Calculated properties

| Formula | Symmetry | Theory | Resistivity at 300 K of a square wire 8 nm wide in r2SCAN [μΩ cm] |
|---|---|---|---|
| Ag4Mg | I4/m, No. 87 | r2SCAN meta-GGA | 12.9 |